At the DFT (r2SCAN) level, orthorhombic LaRhAl intermetallic (Pnma) shows an elastic tensor component C11 of 120 GPa, an elastic tensor component C12 of 81.5 GPa, an elastic tensor component C13 of 60.3 GPa, an elastic tensor component C22 of 125 GPa, an elastic tensor component C23 of 88.5 GPa and an elastic tensor component C33 of 120 GPa. According to r2SCAN+rVV10, C15H15Br2Cu2N3O3 (P-1) has an elastic tensor component C11 of 22.3 GPa, an elastic tensor component C12 of 7.6 GPa, an elastic tensor component C13 of 6.8 GPa, an elastic tensor component C22 of 42.3 GPa, an elastic tensor component C23 of 13.0 GPa and an elastic tensor component C33 of 36.1 GPa. At the r2SCAN+U level, monoclinic CuMn3(PO4)4 (Pm) shows an elastic tensor component C11 of 134 GPa, an elastic tensor component C12 of 11.6 GPa, an elastic tensor component C13 of 41.3 GPa, an elastic tensor component C22 of 175 GPa, an elastic tensor component C23 of -0.2 GPa and an elastic tensor component C33 of 163 GPa. At the DFT (r2SCAN) level, monoclinic ordered Sn0.2Ge0.8Se (C2/m) shows an elastic tensor component C11 of 96.3 GPa, an elastic tensor component C12 of 44.4 GPa, an elastic tensor component C13 of 26.1 GPa, an elastic tensor component C22 of 113 GPa, an elastic tensor component C23 of 15.4 GPa and an elastic tensor component C33 of 125 GPa.